Crystal & Symmetry & Case & Method & Remark & Result \\
\hline
HfPtPd$_{2}$ & I4/mmm & (100)-oriented surface, film 7.9 angstroms in thickness & r²SCAN & - & density of states within about 0.2 eV of the Fermi level 0.278 states/eV per atom \\
Ti2TaBi & P4/mmm & (110) surface, 9.8 Å film & HSE & - & density of states within about 0.2 eV of the Fermi level 0.585 states/eV per atom \\
IrNiSe$_{4}$ & C2/m & 2D sheet, layer count 1 & r²SCAN-L & - & density of states within about 0.2 eV of the Fermi level 0.576 states/eV per atom \\
KMnTe2 & I-4m2 & - & HSE & - & density of states within about 0.2 eV of the Fermi level 0.275 states/eV per atom; spin polarisation near the Fermi level 100 %; largest spin moment on one atom 4.335 μB \\
RhCo$_{2}$Ni & I4/mmm & (100)-oriented surface, film 5.4 angstroms in thickness & GGA-PBEsol & - & density of states within about 0.2 eV of the Fermi level 1.637 states/eV per atom; spin polarisation near the Fermi level -73.53 %; largest spin moment on one atom 2.052 μB \\
Pt$_{2}$ZnSi$_{2}$ & C2/m & (110)-oriented surface, film 12.4 angstroms in thickness & HSE & - & density of states within about 0.2 eV of the Fermi level 0.195 states/eV per atom \\
Sc$_{5}$CoAg$_{4}$ & P4/mmm & (110)-oriented surface, film 9.2 angstroms in thickness & HSE & - & density of states within about 0.2 eV of the Fermi level 0.628 states/eV per atom; spin polarisation near the Fermi level -1.76 %; largest spin moment on one atom 1.783 μB \\
Ta$_{5}$Ru & Cmmm & - & GGA-PBEsol & - & density of states within about 0.2 eV of the Fermi level 0.779 states/eV per atom \\
SrIrZnSn & R3m & (11-20) surface, 4.4 Å film & HSE & doubtful & density of states within about 0.2 eV of the Fermi level 0.295 states/eV per atom \\
Co$_{3}$AgCu$_{3}$ & R3m & (11$\bar{2}$0)-oriented surface, film 5.1 angstroms in thickness & r²SCAN & - & density of states within about 0.2 eV of the Fermi level 0.543 states/eV per atom; spin polarisation near the Fermi level -44.43 %; largest spin moment on one atom 2.115 μB \\
PdCu4Zn5 & - & (110) film, about 8 Å thick, with Cd for the outermost Zn & r²SCAN & doubtful & density of states within about 0.2 eV of the Fermi level 0.364 states/eV per atom \\
La$_{2}$PdAl$_{6}$ & P$\bar{3}$m1 & (10$\bar{1}$0)-oriented surface, film 10.5 angstroms in thickness & TASK & - & density of states within about 0.2 eV of the Fermi level 0.363 states/eV per atom \\
Mn2Rh3Sb & P-3m1 & - & HSE & - & density of states within about 0.2 eV of the Fermi level 0.210 states/eV per atom; spin polarisation near the Fermi level 70.34 %; largest spin moment on one atom 4.230 μB \\
Ti$_{2}$NbRu$_{6}$Al$_{3}$ & P$\bar{3}$m1 & (10$\bar{1}$0)-oriented surface, film 3.7 angstroms in thickness & optPBE-vdW & - & density of states within about 0.2 eV of the Fermi level 1.024 states/eV per atom \\
TaAu$_{5}$ & C2/m & - & HSE & - & density of states within about 0.2 eV of the Fermi level 0.381 states/eV per atom \\
Sc$_{5}$PSe$_{4}$ & I4/m & (100)-oriented surface, film 17.0 angstroms in thickness & LDA & - & density of states within about 0.2 eV of the Fermi level 0.616 states/eV per atom \\
Ti$_{6}$Ni$_{7}$ & R$\bar{3}$m & (10$\bar{1}$1)-oriented surface, film 8.1 angstroms in thickness & GGA-PBEsol & - & density of states within about 0.2 eV of the Fermi level 1.296 states/eV per atom; spin polarisation near the Fermi level 5.92 %; largest spin moment on one atom 0.582 μB \\
MoRu$_{2}$Si & P4/mmm & (110)-oriented surface, film 4.0 angstroms in thickness & r²SCAN & - & density of states within about 0.2 eV of the Fermi level 1.052 states/eV per atom \\
CoPtNi2 & P4mm & (110) surface, 3.7 Å film & GGA-PBEsol & - & density of states within about 0.2 eV of the Fermi level 1.577 states/eV per atom; spin polarisation near the Fermi level -69.24 %; largest spin moment on one atom 1.977 μB \\
Zr$_{4}$TiIn$_{3}$ & I4/mmm & (100)-oriented surface, film 8.7 angstroms in thickness & HSE03 & - & density of states within about 0.2 eV of the Fermi level 0.883 states/eV per atom \\
Nb$_{4}$VGa$_{3}$ & I4/mcm & (101)-oriented surface, film 4.4 angstroms in thickness & r²SCAN+SOC & - & density of states within about 0.2 eV of the Fermi level 0.717 states/eV per atom \\
Ti$_{4}$InGeN$_{2}$ & P$\bar{6}$m2 & (11$\bar{2}$0)-oriented surface, film 4.5 angstroms in thickness & vdW-DF3-opt1 & - & density of states within about 0.2 eV of the Fermi level 0.754 states/eV per atom \\
Ti$_{3}$Cu$_{2}$Al$_{4}$ & C2/m & (010)-oriented surface, film 6.4 angstroms in thickness & r²SCAN & - & density of states within about 0.2 eV of the Fermi level 0.823 states/eV per atom \\
Cs2RbNbOF5 & I4mm & (100) surface, 9.9 Å film & r²SCAN+D3(BJ)-ATM & doubtful: the average over energy may be far from the value at the Fermi level itself, and can even change the other way & density of states within about 0.2 eV of the Fermi level 0.594 states/eV per atom \\
CaAuGa & C2/m & (001) surface, 10.7 Å film & SCAN+rVV10 & - & density of states within about 0.2 eV of the Fermi level 0.377 states/eV per atom \\
RuPt2Al4 & R-3m & (11-20) surface, 10.5 Å film & MS-PBEl & - & density of states within about 0.2 eV of the Fermi level 0.437 states/eV per atom \\
GaAlNAs & P222$_{1}$ & - & r²SCAN & - & density of states within about 0.2 eV of the Fermi level 0.146 states/eV per atom \\
Pd$_{5}$Ag$_{3}$ & Fmmm & (110)-oriented surface, film 6.8 angstroms in thickness & HSE & doubtful & density of states within about 0.2 eV of the Fermi level 0.373 states/eV per atom \\
NiAg2Al5 & R3m & (11-20) surface, 4.3 Å film & r²SCAN & doubtful: the cells may differ in a second way, such as a distortion that only some of them made, so their differences needn't come from the stated change & density of states within about 0.2 eV of the Fermi level 0.369 states/eV per atom \\
RuCuAl4 & P4/nbm & (101) surface, 11.7 Å film & r²SCAN & - & density of states within about 0.2 eV of the Fermi level 0.405 states/eV per atom \\
IrNi$_{3}$ & P4/mmm & (110)-oriented surface, film 9.2 angstroms in thickness & HISS & doubtful: the cells may be in different spin or electronic states, so their differences needn't come from the stated change & density of states within about 0.2 eV of the Fermi level 0.272 states/eV per atom; spin polarisation near the Fermi level -5.75 %; largest spin moment on one atom 1.414 μB \\
Ba$_{2}$AuCu & Amm2 & (010)-oriented surface, film 11.3 angstroms in thickness & HSE & doubtful & density of states within about 0.2 eV of the Fermi level 0.700 states/eV per atom \\